methylated a-SiO2 (SiOCH model) with 2.8 Si-CH3 and 1.4 OH per nm², isopropoxodimethylaluminium adsorbed, 1.45 nm² slab cell, gas phase at 10 Pa by transition-state theory on HSE06-D3(BJ)//r2SCAN+rVV10 (remark: not checked against measurements; one patch of a glass that a learned potential made; the slab may have a lower form) => log10 θ_eq of the intact molecule at 250 °C, neglecting reactions -4.6